| formula | symmetry | system | theory | result | measured |
|---|---|---|---|---|---|
| Sn2TiHfSe8 | P-1 | - | r2SCAN+D3(BJ) | mass density 5.956 g/cm^3; average nearest-neighbor distance 2.628 Å; length of lattice vector a 6.560 Å; cell parameter along the b axis 7.454 Å; c-axis lattice parameter 7.569 Å; mean bond length between the Ti site and its 6 nearest neighbours 2.594 Å | - |
| Mg | Im-3m | - | DFT (PBEsol) | mass density 1.803 g/cm^3; average nearest-neighbor distance 3.075 Å; length of lattice vector a 3.551 Å; mean bond length between the Mg site and its 8 nearest neighbours 3.075 Å | Mg (hex, P63/mmc): density = 1.74 g/cm³ |
| Cd2ZnBe2SSe4 | Cm | ordered, space group Cm, 67% unlike pairs | HSE06 hybrid DFT | mass density 4.986 g/cm^3; average nearest-neighbor distance 2.312 Å | - |
| InAg2CuY4 | R-3m | - | r2SCAN meta-GGA | mass density 6.539 g/cm^3; average nearest-neighbor distance 3.048 Å; length of lattice vector a 5.134 Å; c-axis lattice parameter 25.02 Å; avg. 1NN shell distance (Y site) 3.251 Å | - |